Calculated properties

rev-vdW-DF2 predicts that rhombohedral cuprous hexafluoroantimonate in R-3, #148 has an electronic density of states near the Fermi level (within about 0.2 eV) of 0.444 states/eV per atom, a largest local spin magnetic moment μ_spin of 0.127 μB and an energy difference ΔE with respect to the P3m1 phase of -49.65 meV per atom.

DFT-PBEsol predicts that CrCu3 in Pmmn (+1% biaxial strain in the (001) plane) has an electronic density of states near the Fermi level (within about 0.2 eV) of 0.559 states/eV per atom, a largest local spin magnetic moment μ_spin of 2.920 μB, a strain energy of 1.570 meV per atom and a ⟨σ∥⟩ (tension positive) of 2.305 GPa.